Calculations on a neutral vacant Zn site (VZn) in ZnSiN2 [P3m1, #156] (-0.75% biaxial strain in the (0001) plane of the ordered structure, 36-atom supercell, referenced to the pure elements) with DFT (PBEsol) yield a defect formation energy of 3.1 eV. Calculations on a neutral vacant C site (VC) (next to 5 Hf and 1 Zr) in Zr2Hf3C2N3 [Cm, #8] (30-atom supercell, referenced to the pure elements) with DFT (r2SCAN) (remark: doubtful: it includes the strain energy of another functional's geometry) yield a defect formation energy of 2.5 eV. With PW91, we obtain for a neutral Ni-on-Al antisite (NiAl) in Al2CuNi [P4/mmm, #123] (32-atom supercell, referenced to the pure elements) (remark: doubtful: it includes the strain energy of another functional's geometry) a defect formation energy of 0.4 eV. Calculations on a neutral O interstitial in tetragonal CsAuCl3 perovskite [I4/mmm] (30-atom cell, from the pure elements) with DFT (r2SCAN) (remark: doubtful: it includes the strain energy of another functional's geometry) yield a defect formation energy of 1.3 eV. With PBEsol+D3(BJ), we obtain for a neutral vacant Al site (VAl) (next to 3 As and 1 P) in Al3PAs2 [P3m1, #156] (24-atom supercell, referenced to the pure elements) (remark: doubtful: it includes the strain energy of another functional's geometry) a defect formation energy of 4.0 eV. With DFT (PBEsol), we obtain for a neutral Ag-on-S antisite (AgS) in InAgSTe [R3m, #160] (28-atom supercell, referenced to the pure elements) a defect formation energy of 1.6 eV. Calculations on neutral C at an interstitial site (C_i) in rock salt InN [Fm-3m, #225] (N-rich limit, 32-atom supercell) with PET-OMAD-S (machine-learned potential) yield a defect formation energy of 3.7 eV. With DFT (PBE), we obtain for a neutral vacant Cl site (VCl) (next to 3 K and 3 Na) in NaK2Cl3 [P-3m1, #164] (24-atom supercell, referenced to the pure elements) a defect formation energy of 4.5 eV. Calculations on a neutral vacant Ga site (VGa) (site 2 of 2) in AlGa2InO6 [R3, #146] (40-atom supercell, referenced to the pure elements) with SevenNet-0 (machine-learned potential) yield a defect formation energy of 8.2 eV. Calculations on a neutral vacant Mg site (VMg) in ScMgB4 [Pmmm, #47] (24-atom supercell, referenced to the pure elements) with MACE-MPA-0 (machine-learned potential) yield a defect formation energy of 2.3 eV. Calculations on a neutral Nb vacancy in NbWSe2S2 [P3m1] (24-atom cell, from the pure elements) with SevenNet-0 (machine-learned potential) (remark: doubtful: it includes the strain energy of another functional's geometry) yield a defect formation energy of 3.7 eV. Calculations on a neutral vacant S site (VS) (site 2 of 2) in Pb5S4Se [C2/m, #12] (30-atom supercell, referenced to the pure elements) with SevenNet-l3i5 (machine-learned potential) yield a defect formation energy of 1.7 eV.